Simulation summary

Compound	Case	Functional	Remark	Result
pristine Ru(0001)	reaction RuO4 → RuO3* + O* at a full inhibitor layer of butanoic acid (bound by nPrCOOH → C4H7O2* + ½ H2; 6.3 per nm²), less one molecule per cell,, 1.57 nm² cell, gas at 10 Pa	transition-state theory on r2SCAN+rVV10	not checked against measurements; from a constrained structure, not a true saddle; the inhibitors move aside, over an unknown barrier; the rate leaves out the wait in a deeper state, so may be far too fast; the top may be a constrained point on the way into the layer; with estimated vibrations	base-10 logarithm of the reverse rate coefficient in s⁻¹ at 250 °C -33.7; log10 of the reaction probability per impingement at T = 250 °C -0.5
pristine W(110)	reaction [C11H26NSi]* + Hf(NMe2)4 → NMe2* + [C11H26NSi]Hf(NMe2)3* (Hf(NMe2)4 = tetrakis(dimethylamido)hafnium) at a full inhibitor layer of (dimethylamino)dimethyl(octyl)silane (bound by SiMe2(nOct)(NMe2) → SiC11H26N* + CH3*; 1.3 per nm²), 1.48 nm² cell, gas at 10 Pa	transition-state theory on optB88-vdW//r2SCAN+rVV10	not checked against measurements; from a constrained structure, not a true saddle; its electronic state is in doubt; the final products' energy is unknown; with estimated vibrations	log10 of the net rate per site in s⁻¹ at 150 °C, ignoring competing reactions -27.4; log10 of the net rate per site in s⁻¹ at 250 °C, ignoring competing reactions -23.5; log10 of the net rate per site in s⁻¹ at 350 °C, ignoring competing reactions -20.8
hydroxylated (1̄11) surface of monoclinic HfO₂ with terminal and bridging OH coverages of 2.3 and 2.3 nm⁻², respectively	reaction O-H* + RuO4 → O-RuO3(OH)*, 1.31 nm² cell, gas at 10 Pa	transition-state theory on optB88-vdW//r2SCAN+rVV10	r2SCAN+rVV10 missed its lab check on sticking probabilities; a lower path may exist; other bonds change too; the reference surface relaxed to a lower form; the surface rearranged as it relaxed	base-10 logarithm of the reverse rate coefficient in s⁻¹ at 250 °C 6.9
amorphous SiO₂ with 4.1 OH/nm²	reaction C8H18O3P* + H2O → OctPO3H2 + OH* at a full inhibitor layer of octylphosphonic acid (bound by OctPO3H2 + OH* → PC8H18O3* + H2O; 4.1 per nm²), 1.45 nm² cell, gas at 10 Pa	transition-state theory on rev-vdW-DF2//r2SCAN+rVV10	r2SCAN+rVV10 missed its lab check on layers' densities and losses; a higher saddle may lie on the way; no saddle was found; one patch of a glass that a learned potential made; the reference surface relaxed to a lower form; the slab has a lower form	log10 of the reaction probability per impingement at T = 250 °C -3.0
pristine Cu(111)	reaction HfCp(NMe2)3 → C11H22HfN3* + H* (by C-H scission; HfCp(NMe2)3 = (cyclopentadienyl)tris(dimethylamido)hafnium) at a full inhibitor layer of butyltrihydroxysilane (bound by Si(nBu)(OH)3 → SiC4H11O3* + ½ H2; 5.4 per nm²), 1.48 nm² cell	r2SCAN+rVV10	not checked against measurements; a surface atom is drawn up, over an unknown barrier; from a constrained structure, not a true saddle; the reference layer relaxed to a lower form	transition-state energy referenced to the reactants at infinite separation 3.53 eV; transition-state energy relative to the adsorbed state 4.11 eV; inhibitor-induced shift in transition-state energy (inhibited minus uninhibited surface, each at its best site) 4.18 eV
bare TiN(100) surface	reaction [C6H6N]* + RuCpEt(CO)2 → [C6H6N]Ru(C5H5)Et(CO)* + CO (RuCpEt(CO)2 = dicarbonyl(cyclopentadienyl)(ethyl)ruthenium) at a full inhibitor layer of aniline (bound by aniline → C6H6N* + ½ H2; 4.5 per nm²), less one molecule per cell,, 1.78 nm² cell, gas at 10 Pa	transition-state theory on r2SCAN+rVV10	not checked against measurements; from a constrained structure, not a true saddle; the final products' energy is unknown; with estimated vibrations	log10 of the net rate per site in s⁻¹ at 150 °C, ignoring competing reactions -31.2; log10 of the net rate per site in s⁻¹ at 250 °C, ignoring competing reactions -25.7; log10 of the net rate per site in s⁻¹ at 350 °C, ignoring competing reactions -21.8
native cobalt oxide, modelled as wurtzite CoO(0001) with 5.7 bridging OH/nm²	tetrakis(dimethylamido)hafnium adsorbed on a full inhibitor layer of 3-hexyne (bound by hexyne + H* → C6H11*; 2.8 per nm²), less one molecule per cell,, 1.40 nm² cell, gas at 10 Pa	transition-state theory on optB88-vdW//r2SCAN+rVV10	not checked against measurements; it binds more strongly between the inhibitors; rates may be too high at low temperature; this method nearly closes the oxide's gap; with estimated vibrations	log10 θeq of the intact molecule at 250 °C, neglecting reactions -4.6